First-principles data

1. SnPtSe₄, Al at the Sn position in a sheet, 16.7% Al: r²SCAN computed widest gap in the density of states around E_F 1.038 eV, computed ε(lowest unoccupied) − ε(highest occupied) 0.000 eV
2. tetragonal Hf₂Ge (No. 140), As at the Ge position, 1 in 8: r²SCAN substitution energy -0.59 eV
3. triclinic Mg₂Al₃GaS₄Se₄ (No. 1): HSE crystallographic density D_x 3.179 g/cm^3, mean nearest-neighbour distance 2.332 Å, length of lattice vector a 6.571 Å, b-axis length 6.623 Å, c-axis lattice parameter 8.001 Å, mean nearest-neighbour (NN) distance of gallium for a coordination number of 4 2.350 Å
4. orthorhombic InGa₅P₂As₄ (No. 25), neutral Ga-on-P antisite (site 2 of 2), 24-atom cell: GGA-PBEsol (remark: doubtful) net magnetic moment of the simulation cell (spin only) 0.219 μB, largest local spin magnetic moment μ_spin 0.037 μB
5. c-BN, neutral N interstitial, 54-atom cell: r²SCAN net magnetic moment of the simulation cell (spin only) 1 μB, largest local spin magnetic moment μ_spin 0.338 μB
6. CoNiGe2 (Pmn21), (010) surface, 15.9 Å film: GGA-PBEsol surface energy γ 2.45 J m-2
7. hexagonal Ca₂La₃Sn₃ (No. 193), neutral Sn vacancy defect, 32-atom cell, from the pure elements: PET-OMAD-S (machine-learned potential) energy of formation 2.65 eV
8. Sc3Ge2 (R-3), Ta substituting for Sc (13-fold site), 1 in 18: HISS density of electronic states g(E) within roughly 0.4 eV on either side of the Fermi level 0.419 states/eV per atom
9. Y6SiTe3S2 (C2/m), (100) surface, 10.0 Å film: HSE computed E_g 0.00 eV
10. tetragonal LuPb₂ (No. 139), (100) surface, 5.8 Å film: HSE WF 3.14 eV
11. trigonal Hf₂ZrSe₂Te₄ (No. 156), neutral Se-on-Zr antisite, 36-atom cell, from the pure elements: HSE06+D3(BJ) (remark: doubtful: it includes the strain energy of another functional's geometry) energy of formation 4.38 eV
12. tetragonal Ta₅VSi₂ (No. 115): GGA-PBEsol ΔH_f -0.31 eV/atom